stibnite Sb₂S₃, interstitial nickel atom / hybrid DFT (HSE06) (remark: this charge state isn't settled) / d_min(Ni–S), q = +3: 2.34 Å / d_min(Ni–S), q = +1: 2.27 Å / d_min(Ni–S), q = -2: 2.27 Å